Calculated properties

Crystal & System & Method & Remark & Monolayer 2D elastic constant C11 [N/m] & Monolayer 2D elastic constant C12 [N/m] \\
\hline
a bilayer of GaSe-type GaInTe2 (Te-In-Ga-Te from the bottom) on GaSe-type GaInTe2 (Te-Ga-In-Te from the bottom) sliding from AbbA BccB to AbbA CaaC stacking & sites lettered from the bottom, anions in capitals & LDA & not checked against measurements & 55.7 & 13.8 \\